Computed values

Compound, System, Theory, Remark, Result
the gas-phase ligand exchange WH(O)2Cl + AlH3 → WH2(O)2 + AlH2Cl, -, PBE0-D3(BJ)//ωB97X-D3(BJ), not checked against measurements, enthalpy of the singlet transition state for step 1 of 2 relative to the separated reactants at 298 K -90.0 kJ/mol
exchange reaction Ni(CH₃)Cl(g) + Al(CH₃)₃(g) → Ni(CH₃)₂(g) + Al(CH₃)₂Cl(g), -, ωB97M-V//ωB97X-D3(BJ), not checked against measurements, enthalpy of the transition state at 298 K relative to the separated reactants for step 2 of 2 on the triplet pathway -33.9 kJ/mol
gas-phase protolysis Sc(acac)3 + HI → Sc(acac)2I + Hacac, "Hacac: acetylacetone (enol), acac: acetylacetonate", PW6B95-D3(BJ)//ωB97X-D3(BJ), the same calculation in ωB97M-V missed its lab check on activation energies, enthalpy of the singlet transition state for step 2 of 2 relative to the separated reactants at 298 K -2.4 kJ/mol
insertion reaction MoOCl₃ + SiF₂ → MoO(SiClF₂)Cl₂ in the gas phase, -, CCSD(T)//ωB97X-D3(BJ), "the same calculation in ωB97M-V missed its lab check on activation energies; its basis overbinds saddles with such heavy atoms, so the barrier is probably too low", "enthalpy of TS 2 of 2 at 298 K relative to the separated reactants, doublet surface -112.8 kJ/mol"
gas-phase reaction RuCp2 + Si(OH)(OSiH3)3 → RuCp(OH) + Si(OSiH3)3(cyclo[CHCHCHCHCH]), second reactant: a molecular model of a lone silanol; surface modeled: silica, PW6B95-D3(BJ)//ωB97X-D3(BJ), "not checked against measurements; another of the model's groups binds in the highest saddle, which may lie too low", enthalpy of the singlet transition state for step 1 of 2 relative to the separated reactants at 298 K 211.7 kJ/mol
the gas-phase ligand exchange Cu(dmap)2 + SiH2I2 → Cu(dmap)I + SiH2IOCH(CH2N(CH3)2)(CH3), dmap: 1-dimethylamino-2-propoxide, r²SCAN-D4//ωB97X-D3(BJ), "not checked against measurements; part of the path wasn't followed, so the barrier may be higher", "transition-state enthalpy at 298 K (relative to the separated reactants, doublet path) -51.7 kJ/mol"
the gas-phase ligand exchange ReF6 + AlCl3 → ReClF5 + AlCl2F, -, PW6B95-D3(BJ)//ωB97X-D3(BJ), not checked against measurements; strong spin-orbit coupling is left out, "enthalpy of TS 1 of 2 at 298 K relative to the separated reactants, doublet surface -7.4 kJ/mol"
gas-phase reaction Cu(acac)2 + SiCl₄ → Cu(acac)Cl + SiCl₃OC(CH₃)(CHC(CH₃)(O)), acac: acetylacetonate, r²SCAN-D4//ωB97X-D3(BJ), not checked against measurements, "enthalpy of TS 1 of 2 at 298 K relative to the separated reactants, doublet surface 48.3 kJ/mol"
exchange reaction RhCl(CO)₂(g) + GeH₄(g) → RhH(CO)₂(g) + GeH₃Cl(g), -, PBE0-D3(BJ)//ωB97X-D3(BJ), not checked against measurements, enthalpy of the singlet transition state for step 2 of 2 relative to the separated reactants at 298 K -32.5 kJ/mol
gas-phase conversion of PtF₆ to PtF₅I via protonolysis by HI with release of HF, -, CCSD(T)//ωB97X-D3(BJ), "the same calculation in ωB97M-V missed its lab check on activation energies; one step's saddle wasn't found in DFT; strong spin-orbit coupling is left out; its basis overbinds saddles with such heavy atoms, so the barrier is probably too low", enthalpy of the transition state at 298 K relative to the separated reactants for step 2 of 2 on the triplet pathway -167.9 kJ/mol
gas-phase conversion of PtF₆ to PtClF₅ via protonolysis by HCl with release of HF, -, PBE0-D3(BJ)//ωB97X-D3(BJ), the same calculation in ωB97M-V missed its lab check on activation energies; strong spin-orbit coupling is left out, enthalpy of the transition state at 298 K relative to the separated reactants for step 1 of 2 on the triplet pathway -15.5 kJ/mol
the gas-phase protolysis PtHF5 + H2 → PtH2F4 + HF, -, r²SCAN-D4//ωB97X-D3(BJ), "the same calculation in ωB97M-V missed its lab check on activation energies; DFT didn't confirm the whole path; a species has a lower, rearranged form; strong spin-orbit coupling is left out", enthalpy of the transition state at 298 K relative to the separated reactants for step 2 of 2 on the triplet pathway -67.2 kJ/mol
gas-phase ligand exchange Ru(CH2CHCH2)2(cod) + SiH3N(CH3)2 → Ru(CH2CHCH2)(N(CH3)2)(cod) + SiH3CH2CHCH2, "cod: 1,5-cyclooctadiene", PBE0-D3(BJ)//ωB97X-D3(BJ), "not checked against measurements; part of the path wasn't followed, so the barrier may be higher", "ΔH‡ (298 K, singlet, vs. separated reactants) 179.0 kJ/mol"
gas-phase ligand exchange SiH2I2 + Al(N(CH3)2)3 → SiHI2N(CH3)2 + AlH(N(CH3)2)2, -, PW6B95-D3(BJ)//ωB97X-D3(BJ), "not checked against measurements; the saddle lies below the separated products; part of the path wasn't followed, so the barrier may be higher; a far lower saddle may exist", "ΔH‡ (298 K, singlet, vs. separated reactants) -13.3 kJ/mol"
exchange reaction AlF₃(g) + BBr₃(g) → AlBrF₂(g) + BBr₂F(g), -, CCSD(T)//ωB97X-D3(BJ), "not checked against measurements; its basis overbinds saddles with such heavy atoms, so the barrier is probably too low", enthalpy of the singlet transition state for step 2 of 2 relative to the separated reactants at 298 K -66.0 kJ/mol
gas-phase ligand exchange CoCl2 + Al(N(CH3)2)3 → Co(N(CH3)2)Cl + Al(N(CH3)2)2Cl, -, PBE0-D3(BJ)//ωB97X-D3(BJ), "not checked against measurements; the saddle lies below the separated products; part of the path wasn't followed, so the barrier may be higher", "transition-state enthalpy at 298 K (relative to the separated reactants, quartet path) -106.9 kJ/mol"
gas-phase reaction MoH2Cp2 + Si(OCH3)(OSiH3)3 → MoH(OSi(OSiH3)3)Cp2 + CH4, second reactant: a molecular model of a methoxy group; surface modeled: silica, r²SCAN-D4//ωB97X-D3(BJ), not checked against measurements, enthalpy of the singlet transition state for step 1 of 2 relative to the separated reactants at 298 K 242.2 kJ/mol
gas-phase ligand exchange Ru(acac)2(CO)2 + AlCl3 → Ru(acac)Cl(CO)2 + Al(acac)Cl2, acac: acetylacetonate, PBE0-D3(BJ)//ωB97X-D3(BJ) (ωB97X-V for some structures), not checked against measurements, enthalpy of the singlet transition state for step 1 of 2 relative to the separated reactants at 298 K -98.6 kJ/mol
"WCl₆ + Al(N(CH₃)₂)3 → W(N(CH₃)₂)Cl₅ + Al(N(CH₃)₂)2Cl (ligand exchange, gas phase)", -, PW6B95-D3(BJ)//ωB97X-D3(BJ) (ωB97X-V for some structures), not checked against measurements, enthalpy of the singlet transition state for step 1 of 2 relative to the separated reactants at 298 K -9.7 kJ/mol
the gas-phase ligand exchange Ti(N(CH3)2)2Cl2 + Al(CH3)3 → Ti(N(CH3)2)2(CH3)Cl + Al(CH3)2Cl, -, PW6B95-D3(BJ)//ωB97X-D3(BJ), not checked against measurements, enthalpy of the singlet transition state for step 1 of 2 relative to the separated reactants at 298 K -29.8 kJ/mol
exchange reaction ReF₆(g) + AlI₃(g) → ReF₅I(g) + AlFI₂(g), -, r²SCAN-D4//ωB97X-D3(BJ), not checked against measurements; strong spin-orbit coupling is left out, "enthalpy of TS 1 of 2 at 298 K relative to the separated reactants, doublet surface -1.9 kJ/mol"
gas-phase ligand exchange MoO2(acac)2 + SiH3N(CH3)2 → MoO2(N(CH3)2)(acac) + SiH3OC(CH3)(CHC(CH3)(O)), acac: acetylacetonate, r²SCAN-D4//ωB97X-D3(BJ), not checked against measurements, enthalpy of the singlet transition state for step 2 of 2 relative to the separated reactants at 298 K 26.2 kJ/mol
the gas-phase protolysis MoCp2Cl2 + HI → MoCpCl2I + CpH, -, PBE0-D3(BJ)//ωB97X-D3(BJ), the same calculation in ωB97M-V missed its lab check on activation energies, enthalpy of the transition state at 298 K relative to the separated reactants for step 1 of 2 on the triplet pathway 102.4 kJ/mol
ligand exchange Ti(N(CH₃)₂)4(g) + SiH₂I₂(g) → Ti(N(CH₃)₂)3I(g) + SiH₂IN(CH₃)₂(g), -, ωB97M-V//ωB97X-D3(BJ), "not checked against measurements; part of the path wasn't followed, so the barrier may be higher", "ΔH‡ (298 K, singlet, vs. separated reactants) -11.7 kJ/mol"
gas-phase conversion of W(NH₂)₃Cl₃ to W(NH₂)₄Cl₂ via protonolysis by NH₃ with release of HCl, -, ωB97M-V//ωB97X-D3(BJ), this method missed its lab check on activation energies, enthalpy of the singlet transition state for step 2 of 2 relative to the separated reactants at 298 K 25.1 kJ/mol
gas-phase conversion of Ta(NH₂)I₄ to Ta(NH₂)₂I₃ via protonolysis by NH₃ with release of HI, -, PBE0-D3(BJ)//ωB97X-D3(BJ), the same calculation in ωB97M-V missed its lab check on activation energies, enthalpy of the singlet transition state for step 1 of 2 relative to the separated reactants at 298 K -1.7 kJ/mol
ligand exchange Ti(N(CH₃)₂)4 + SiH₂Cl₂ → TiH(N(CH₃)₂)3 + SiHCl₂N(CH₃)₂ in the gas phase, -, r²SCAN-D4//ωB97X-D3(BJ), not checked against measurements, enthalpy of the singlet transition state for step 1 of 2 relative to the separated reactants at 298 K -5.9 kJ/mol
O-atom transfer IrH(PF₃)₃(g) + N₂O(g) → IrH(O)(PF₃)₃(g) + N₂(g), -, ωB97M-V//ωB97X-D3(BJ), this method missed its lab check on activation energies; strong spin-orbit coupling is left out; a far lower saddle may exist, enthalpy of the transition state at 298 K relative to the separated reactants for step 1 of 2 on the triplet pathway 228.6 kJ/mol
the gas-phase insertion MoH2(EtCp)2 + SiH2 → MoH(EtCp)2(SiH3), -, ωB97M-V//ωB97X-D3(BJ), this method missed its lab check on activation energies, enthalpy of the singlet transition state for step 2 of 2 relative to the separated reactants at 298 K -75.4 kJ/mol
exchange reaction ReF₆(g) + TiCl₄(g) → ReClF₅(g) + TiCl₃F(g), -, ωB97M-V//ωB97X-D3(BJ), not checked against measurements; strong spin-orbit coupling is left out, "enthalpy of TS 2 of 2 at 298 K relative to the separated reactants, doublet surface 47.2 kJ/mol"
the gas-phase oxygen transfer CuI + N2O → CuOI + N2, -, PBE0-D3(BJ)//ωB97X-D3(BJ), the same calculation in ωB97M-V missed its lab check on activation energies; a far lower saddle may exist, enthalpy of the transition state at 298 K relative to the separated reactants for step 1 of 2 on the triplet pathway 166.9 kJ/mol
gas-phase conversion of IrCl₃ to Ir(NH₂NH)Cl₂ via protonolysis by N₂H₄ with release of HCl, -, PW6B95-D3(BJ)//ωB97X-D3(BJ), the same calculation in ωB97M-V missed its lab check on activation energies; strong spin-orbit coupling is left out, enthalpy of the transition state at 298 K relative to the separated reactants for step 1 of 2 on the triplet pathway -51.2 kJ/mol